At the r2SCAN+rVV10 level, the band of the umbrella of CH3 bonded to C (mixed with the wag of CH2 bonded to C and N; 8 modes per cell) at the reacting site after the step O-H* + Hf(NEt2)4 → O-Hf(NEt2)3* + HNEt2 on hydroxylated (101) face of α-cristobalite SiO2 with 4.9 OH nm⁻² present as single silanols (A_cell = 1.6 nm²) (remark: not checked against measurements; the product may have lower forms) shows an infrared intensity per cell for polarization perpendicular to the surface of 17 km/mol.